First-principles data

GGA-PBEsol predicts that NiAl4Ge (#123) has an electronic DOS in a window of about ±0.2 eV centered on the Fermi energy of 0.317 states/eV per atom.
OFR2 predicts that Hg4LaCd (P4/mmm) has an electronic DOS in a window of about ±0.2 eV centered on the Fermi energy of 0.591 states/eV per atom.
GGA-PBEsol gives PtRhCu2 (Cmmm) an electronic DOS in a window of about ±0.2 eV centered on the Fermi energy of 1.423 states/eV per atom, a mean magnitude of the group velocity on the Fermi surface of 2.725 10⁵ m/s, a Voigt–Reuss–Hill shear modulus of 68.42 GPa, a Hill-averaged Young's modulus of 186.3 GPa, a direction-averaged ωp of 6.030 eV and a bulk resistivity × MFP, directional mean of 5.971 10⁻¹⁶ Ω m².
AM05 gives RuNiCuAl2 (#107) (+2.4% [110] uniaxial strain) an electronic DOS in a window of about ±0.2 eV centered on the Fermi energy of 0.455 states/eV per atom.
r²SCAN gives Sc2TeSe (P-6m2) an electronic DOS in a window of about ±0.2 eV centered on the Fermi energy of 0.645 states/eV per atom, a mean magnitude of the group velocity on the Fermi surface of 3.042 10⁵ m/s, a direction-averaged ωp of 2.771 eV, a free-carrier plasma energy in the ab plane of 2.628 eV, a bare c-axis plasma frequency ωp,c of 3.036 eV and a bulk resistivity × MFP, directional mean of 23.62 10⁻¹⁶ Ω m².
r2SCAN+rVV10 predicts that NbZrSnSe6 (#146) has an electronic DOS in a window of about ±0.2 eV centered on the Fermi energy of 0.287 states/eV per atom.
WC predicts that PtPdNi2Si2 (#99) has an electronic DOS in a window of about ±0.2 eV centered on the Fermi energy of 0.151 states/eV per atom.
SG4 predicts that Sr2ZnCd3Sn2Si2 (#5) has an electronic DOS in a window of about ±0.2 eV centered on the Fermi energy of 0.305 states/eV per atom.